InCu3O2 in #166, at 10 GPa / DFT-PBEsol / a-axis lattice constant 5.415 Å / ρ 6.878 g/cm3 / mean nearest-neighbor separation 1.897 Å / ΔV/V0 -11.75 %
Li2O in Pnma, +2.4% biaxial strain in the (001) plane / DFT (r2SCAN) / a-axis lattice constant 5.176 Å / b-axis lattice constant 3.164 Å / c-axis length 5.741 Å / ρ 2.111 g/cm3 / mean nearest-neighbor separation 1.937 Å / smallest first-neighbour distance of lithium 1.932 Å [experimental value: unstrained Li2O (Fm-3m): density 2.01 g/cm³ (288 to 293 K)]